DFT results

At the r²SCAN+D3(BJ)-ATM+SOC level, VSn2S3Se3 in R3 (+1.2% biaxial strain in the (0001) plane) shows an average volume per atom of 23.6 Å³ per atom.